Computed values

| Formula | Symmetry | System | Functional | Result |
|---|---|---|---|---|
| tungsten trisulfide (WS3) | Pbcn, #60 | at 1 gigapascals | rev-vdW-DF2 | average volume per atom 23.2 A^3/atom |
| ordered GaAs0.4Sb0.6 | I-4m2, #119 | - | hybrid DFT (HSE06) | calculated minimum direct band gap 0.753 eV |